Simulation summary

monoclinic hafnium(IV) oxide (0 1 0), slab thickness = 7.8 Å; RPBE; electron affinity: 1.9 eV [experiment: HfO2 (phase not stated): electron affinity 2.5 eV]
Tl₂VCS (11-20) (P-6m2, No. 187), slab thickness = 3.5 Å; r²SCAN; electron affinity: 3.0 eV
c-boron nitride (1 1 0), slab thickness = 5.1 Å; LDA; electron affinity: 4.3 eV [experiment: BN (cubic, F-43m): electron affinity -0.3 eV]
MgO (magnesium monoxide) (Fm-3m, No. 225), (0 0 1) facet, slab thickness = 4.2 Å; HSE06@PBE; electron affinity: 1.5 eV [experiment: MgO (rocksalt, Fm-3m): electron affinity 0.85 eV (300 K)]
Sn₃PtTe₈ (10-10) (P-3m1, No. 164), slab thickness = 3.7 Å; r²SCAN; electron affinity: 4.6 eV
Ga₂AlSb₃ (11-20) (P3m1, No. 156), slab thickness = 4.3 Å; r²SCAN; electron affinity: 3.7 eV
Cd₂AsCl (11-20) (R3m, No. 160), slab thickness = 4.4 Å; GGA-PBEsol; electron affinity: 3.7 eV
Ti₂Sn₃S₁₀ (C2/m, No. 12), isolated sheet, number of layers: 2; PBE+D3(BJ); electron affinity: 5.6 eV